Task: estimate the r2SCAN with HSE06's shift result for a-Y0.8Si0.2O1.328N0.181 (remark: a learned potential made the glass).
Answer: calculated Tauc gap energy E_T 4.22 eV and refractive index at a wavelength of 633 nm 1.988

Task: estimate the r2SCAN with HSE06's shift result for amorphous 66.7Y2O3·23.3HfO2·10SrO (remark: a learned potential made the glass).
Answer: calculated Tauc gap energy E_T 5.25 eV and refractive index at a wavelength of 633 nm 1.987

Q: What does r2SCAN+rVV10 give for amorphous Ge22Se64Te14 (remark: a learned potential made the glass)?
A: The mass density is 4.418 g cm⁻³, the elastic modulus is 14.4 GPa, the mean coordination number is 2.45, the average bond distance is 2.425 Å and the per-atom formation energy is -0.113 eV per atom.

Q: What does r2SCAN+rVV10 give for amorphous 46SnO2·46ZnO·8WO3 (remark: a learned potential made the glass)?
A: The mass density is 6.342 g cm⁻³, the elastic modulus is 108 GPa, the cation coordination number (mean) is 5.18, the average bond distance is 2.025 Å and the per-atom formation energy is -1.75 eV per atom.

Task: estimate the DFT-r2SCAN result for a-As29Se71 (remark: a learned potential made the glass).
Answer: DC dielectric constant 10.3

Q: What does r2SCAN+rVV10 give for a-In10Ge11Sb31Te48 (remark: a learned potential made the glass)?
A: The mass density is 5.875 g cm⁻³, the elastic modulus is 26.0 GPa, the mean coordination number is 3.00, the average bond distance is 2.866 Å and the per-atom formation energy is -0.0308 eV per atom.

Q: What does DFT-r2SCAN give for a-Si0.56Ba0.34B0.1O1.073N0.358 (remark: a learned potential made the glass)?
A: The DC dielectric constant is 9.59.

Task: estimate the r2SCAN+rVV10 result for amorphous Si51Y19Mg18B12 oxynitride with 18% N (remark: a learned potential made the glass).
Answer: mass density 3.254 g cm⁻³, elastic modulus 108 GPa, cation coordination number (mean) 4.54, average bond distance 1.904 Å and per-atom formation energy -2.74 eV per atom